Calculated properties

Formula & Symmetry & Functional & Result \\
\hline
IrFeB & Fdd2 & r2SCAN & magnetic moment on the iron atom 2.90 μ_B; magnetic moment on the iridium atom 0.10 μ_B; magnetic moment on the boron atom -0.07 μ_B \\
SnPt₂Pd₂ & C2/m & r2SCAN & ratio of absorption cross-section to particle volume for a small sphere suspended in water at wavelengths of 400 to 700 nm 19 μm²/μm³; ratio of absorption cross-section to particle volume for a small sphere suspended in water at wavelengths of 700 to 1350 nm 4.9 μm²/μm³ \\
OsIn₂Ba₃O₉ & Immm & r2SCAN & net magnetic moment μ 0.1 μ_B/atom \\
beta-Pd₃Nb & - & r2SCAN & d_NN(Nb–Pd) 2.71 Å; shortest Pd–Pd distance 2.74 Å \\
Ag2Au8Si & Imm2 & r2SCAN & mean Bader effective charge Q_B of Ag 0.29 e; mean Bader effective charge Q_B of Au -0.23 e; mean Bader effective charge Q_B of Si 1.24 e \\
CaLaCuTe2Se & Cmcm & r2SCAN & E_g (r2SCAN, no SOC) 0.94 eV \\
RhPtBi2 & Pm & r2SCAN & volume per atom 21 Å³/atom \\
AuAgMgSr & R3m & r2SCAN & hyperbolic spectral bandwidth Δ(ħω) 0.00 eV; mean imaginary part of the interband dielectric function from 800 to 2500 nm 26 \\